{"compound": "tetragonal ScZrV2P2", "space_group": "I4mm", "method": "HSE12s", "density of states within about 0.2 eV of the Fermi energy [states/eV per atom]": 0.312}
{"compound": "tetragonal AcSBr", "space_group": "P4/nmm", "system": "-1.2% [001] uniaxial strain", "method": "PBEsol", "energy relative to the unstrained structure [meV atom⁻¹]": 1.067, "axial stress under uniaxial loading (tensile positive) [GPa]": -0.931}
{"compound": "monoclinic Li2Ga2S2TeSe", "space_group": "C2", "method": "PET-OMAD-S+D3(BJ) (machine-learned potential)", "VRH shear modulus G [GPa]": 17.86, "Young's modulus (Voigt–Reuss–Hill average) [GPa]": 47.01, "Γ-point frequency of the computational cell's topmost phonon branch [cm^-1]": 407.5, "E_mix (ref. LiGaSTe and LiGaSSe, both I212121) [meV atom⁻¹]": 2.634, "νH": 0.316, "longitudinal wave velocity of the polycrystalline aggregate [km s⁻¹]": 4.028}
{"compound": "monoclinic SrSc2O4", "space_group": "P21/m", "method": "SevenNet-0 (machine-learned potential)", "min. optical phonon freq. at Γ (imag. as negative) [cm^-1]": 77.81}
{"compound": "monoclinic NbW4Mo", "space_group": "C2/m", "system": "at 4 GPa", "method": "optB88-vdW", "density of states within about 0.2 eV of the Fermi energy [states/eV per atom]": 0.414}
{"compound": "orthorhombic MoIr", "space_group": "Amm2", "method": "r2SCAN-L", "remark": "doubtful: it includes the strain energy of another functional's geometry", "ΔHf [eV atom⁻¹]": -0.2}
{"compound": "SrAg4", "space_group": "I4/mmm", "method": "SevenNet-l3i5 (machine-learned potential)", "VRH shear modulus G [GPa]": 9.35, "Young's modulus (Voigt–Reuss–Hill average) [GPa]": 26.58, "νH": 0.421}
{"compound": "tetragonal YZrGe", "space_group": "P4/nmm", "method": "PET-OMAD-S (machine-learned potential)", "min. optical phonon freq. at Γ (imag. as negative) [cm^-1]": 102.8}
{"compound": "MnCo2Sn", "space_group": "Fm-3m", "system": "+3% uniaxial strain along [110], other dimensions held", "measured": "unstrained MnCo2Sn (L2_1, Fm-3m): ordered moment = 3.6 μB (for Mn)", "method": "PBEsol", "density of states within about 0.2 eV of the Fermi energy [states/eV per atom]": 0.355, "average vF [10⁵ m/s]": 5.073, "spin polarization near the Fermi level [%]": 75.51, "largest local magnetic moment (spin contribution) [Bohr magnetons]": 3.184, "energy relative to the unstrained structure [meV atom⁻¹]": 11.12, "axial stress under uniaxial loading (tensile positive) [GPa]": 8.914}
{"compound": "HfNb2N", "space_group": "P4/nmm", "system": "+2% biaxial strain in the (001) plane", "method": "PET-MAD-S 1.6 (machine-learned potential)", "energy relative to the unstrained structure [meV atom⁻¹]": 8.370, "mean biaxial stress (tension positive) [GPa]": 4.277}
{"compound": "AlInGa2S4Se2", "space_group": "P1", "system": "+1.6% uniaxial strain along [010]", "method": "MACE-MPA-0 (machine-learned potential)", "remark": "without LO-TO splitting", "maximum zone-center phonon frequency (no LO-TO splitting) [cm^-1]": 400}
{"compound": "orthorhombic BaCaBeSb2", "space_group": "Cmc21", "system": "-1.6% equibiaxial strain in (100)", "method": "HISS", "mean atomic volume [Å³ per atom]": 29}
{"compound": "Ca2Au3Si", "space_group": "Pmm2", "method": "LAK", "density of states within about 0.2 eV of the Fermi energy [states/eV per atom]": 0.327}
{"compound": "rhombohedral VPbO2", "space_group": "R-3m", "system": "+1% [11-20] uniaxial strain", "method": "SevenNet-l3i5 (machine-learned potential)", "min. optical phonon freq. at Γ (imag. as negative) [cm^-1]": 47.96}
{"compound": "trigonal Sn3SeTe2", "space_group": "P-3m1", "method": "PET-OMAD-S (machine-learned potential)", "mean atomic volume [Å³ per atom]": 29}
{"compound": "SnPb2SSe2", "space_group": "P-3m1", "method": "PET-OMAD-S (machine-learned potential)", "VRH shear modulus G [GPa]": 22.94, "Young's modulus (Voigt–Reuss–Hill average) [GPa]": 59.60, "c11 [GPa]": 80.14, "c12 [GPa]": 26.26, "c13 [GPa]": 42.42, "c33 [GPa]": 63.11}
{"compound": "trigonal AlAsSiS", "space_group": "P3m1", "method": "HSE06+D3(BJ)", "theoretical lowest direct band-gap energy E_dir [eV]": 2.750, "mh* (harmonic average over directions) [m_e]": 0.404}
{"compound": "tetragonal Rb5NaO2Te", "space_group": "P4/mmm", "method": "HSE06", "ΔHf [eV atom⁻¹]": -1.0}
{"compound": "tetragonal ScZrZnCd", "space_group": "I4/mmm", "method": "PET-MAD-S 1.6 (machine-learned potential)", "VRH shear modulus G [GPa]": 27.27, "Young's modulus (Voigt–Reuss–Hill average) [GPa]": 73.66, "c11 [GPa]": 131.9, "c12 [GPa]": 37.80, "c13 [GPa]": 77.90, "c33 [GPa]": 88.41}
{"compound": "trigonal InAl3N3Sb", "space_group": "P3m1", "method": "LDA", "density of states within about 0.2 eV of the Fermi energy [states/eV per atom]": 0.181}
{"compound": "monoclinic Ag3PS2Te2", "space_group": "C2", "method": "PBEsol", "remark": "without LO-TO splitting", "maximum zone-center phonon frequency (no LO-TO splitting) [cm^-1]": 477}
{"compound": "rhombohedral Rh", "space_group": "R-3m", "measured": "Rh (Fm-3m): density = 12.44 g/cm³ (at STP)", "method": "r²SCAN", "density [g/cc]": 12.43, "average nearest-neighbor distance [Å]": 2.677, "lattice constant a [Å]": 2.691, "lattice parameter c [Å]": 19.73, "average distance from the Rh site to its 12 nearest neighbors [Å]": 2.689}
{"compound": "CuMn2InS4", "space_group": "I-42m", "method": "HSE06", "theoretical lowest direct band-gap energy E_dir [eV]": 2.395, "largest local magnetic moment (spin contribution) [Bohr magnetons]": 4.427}
{"compound": "MgPd2Cu", "space_group": "P4/mmm", "method": "PET-OMAD-S (machine-learned potential)", "remark": "doubtful: it relaxed to a cell whose proportions differ from the given one's by over 8%", "VRH shear modulus G [GPa]": 46.37, "Young's modulus (Voigt–Reuss–Hill average) [GPa]": 124.5, "c11 [GPa]": 206.0, "c12 [GPa]": 77.45, "c13 [GPa]": 123.3, "c33 [GPa]": 135.9}
{"compound": "tetragonal Ba2SH2", "space_group": "I4/mmm", "method": "N12", "mean atomic volume [Å³ per atom]": 22}
{"compound": "orthorhombic YTiNO2", "space_group": "I212121", "method": "PBEsol", "polycrystalline transverse sound velocity [km s⁻¹]": 4.316, "elastic Debye temperature θD [K]": 638.5}
{"compound": "CsLuCdBr6", "space_group": "P312", "method": "MACE-MPA-0 (machine-learned potential)", "remark": "without LO-TO splitting", "maximum zone-center phonon frequency (no LO-TO splitting) [cm^-1]": 168}
{"compound": "monoclinic Pb2ZnS3", "space_group": "C2/m", "method": "SevenNet-l3i5 (machine-learned potential)", "bulk modulus B [GPa]": 34}
{"compound": "monoclinic TiSi3C4", "space_group": "Cm", "method": "r2SCAN+D3(BJ)-ATM", "average electron effective mass [m_e]": 0.56}
{"compound": "orthorhombic TaRuNiCu", "space_group": "Pmmm", "method": "mBEEF", "mean atomic volume [Å³ per atom]": 13}
{"compound": "RbKSeS", "space_group": "P3m1", "system": "on the lattice of CsKSeS", "method": "HLE17", "theoretical Eg [eV]": 1.8}
{"compound": "rhombohedral CsRbSrTe2O8", "space_group": "R3m", "method": "HSE06+BSE", "Eb^exc of the direct-exciton ground state [eV]": 1.739, "energy of the lowest optically active exciton [eV]": 3.621, "real part of the complex refractive index at 589 nm with excitonic effects": 1.829}